First-principles data

Q: What does DFT-r2SCAN give for BiMn7O12 (space group Im-3)?
A: The enthalpy of formation is -1.96 eV/atom.

Q: What does r²SCAN+rVV10 give for IrCuAl<sub>2</sub> (space group Cmme, no. 67)?
A: The enthalpy of formation is -0.70 eV/atom.

Task: estimate the HSEsol result for MoIn<sub>15</sub>As<sub>16</sub> (space group Fmm2, no. 42).
Answer: enthalpy of formation -0.25 eV/atom

Task: estimate the DFT-r2SCAN result for BaPtIn<sub>6</sub> (space group P4/mmm, no. 123).
Answer: enthalpy of formation -0.53 eV/atom

Task: estimate the DFT-HSE06 result for perovskite CaZrS<sub>3</sub>.
Answer: enthalpy of formation -1.94 eV/atom

Task: estimate the r²SCANh result for ZrBe<sub>16</sub>Ge<sub>7</sub>Si<sub>8</sub>P<sub>32</sub> (space group I-4, no. 82).
Answer: enthalpy of formation -0.41 eV/atom

Task: estimate the DFT-PBEsol result for La<sub>11</sub>Au<sub>12</sub>GaBi<sub>16</sub> (space group P-4, no. 81).
Answer: enthalpy of formation -0.76 eV/atom

Q: What does r²SCAN+rVV10 give for BeIn<sub>32</sub>As<sub>28</sub>P<sub>4</sub> (space group R3m, no. 160) (without spin polarization)?
A: The enthalpy of formation is -0.31 eV/atom.

Q: What does DFT-r2SCAN give for HfTaGaC (space group P6<sub>3</sub>mc, no. 186)?
A: The enthalpy of formation is -0.73 eV/atom.

Task: estimate the DFT-r2SCAN result for V<sub>6</sub>OsSi (space group Pm-3, no. 200).
Answer: enthalpy of formation -0.43 eV/atom

Task: estimate the rev-vdW-DF2 result for Ge<sub>3</sub>As<sub>2</sub>P (space group C2/m, no. 12).
Answer: enthalpy of formation -0.03 eV/atom

Task: estimate the DFT-r2SCAN result for MgHgSe2 (space group I-42d).
Answer: enthalpy of formation -0.85 eV/atom

Q: What does DFT-PBEsol give for Cr<sub>9</sub>CoB<sub>6</sub> (space group I4/m, no. 87)?
A: The enthalpy of formation is -0.46 eV/atom.

Q: What does r²SCAN+rVV10 give for RbLiSnO<sub>2</sub> (space group C2/m, no. 12)?
A: The enthalpy of formation is -1.65 eV/atom.

Q: What does DFT-r2SCAN give for olivine-type Ca<sub>2</sub>SiSe<sub>4</sub>?
A: The enthalpy of formation is -1.55 eV/atom.

Q: What does DFT-r2SCAN give for TaFePt<sub>6</sub> (space group P4/mmm, no. 123)?
A: The enthalpy of formation is -0.55 eV/atom.

Q: What does r²SCAN+rVV10 give for La<sub>2</sub>Cu<sub>5</sub>Zn<sub>12</sub> (space group R-3m, no. 166)?
A: The enthalpy of formation is -0.26 eV/atom.

Task: estimate the DFT-r2SCAN result for Gd7YNb8O32 (space group C2).
Answer: enthalpy of formation -3.42 eV/atom

Q: What does r²SCAN+rVV10 give for Li2CdSnS4 (space group Pmn21)?
A: The enthalpy of formation is -1.01 eV/atom.

Task: estimate the DFT-r2SCAN result for HfTaC (space group P3m1).
Answer: enthalpy of formation -0.68 eV/atom

Task: estimate the DFT-r2SCAN result for Hf<sub>3</sub>PtN (space group Cmcm, no. 63).
Answer: enthalpy of formation -1.37 eV/atom

Q: What does r²SCAN+rVV10 give for CsMnAs (space group P4/nmm)?
A: The enthalpy of formation is -0.68 eV/atom.

Q: What does DFT-r2SCAN give for Ti8TaV15O56 (space group R3)?
A: The enthalpy of formation is -2.77 eV/atom.

Q: What does DFT-HSE06 give for ZnGa2S4 (space group P-42m)?
A: The enthalpy of formation is -0.86 eV/atom.